Calculated properties

1T-NbSe2 [P-3m1] (+1.8% shear strain between [11-20] and [0001]) was studied in r2SCAN+D3(BJ), where its lowest optical phonon at the zone centre (negative if imaginary) equals 152.7 cm⁻¹.
K2YBiTe4 [P2/m] was studied in PBEsol, where its lowest optical phonon at the zone centre (negative if imaginary) equals 35.92 cm⁻¹, its mean electronic relative permittivity equals 8.667 and its long-wavelength refractive index (mean over directions) equals 2.944.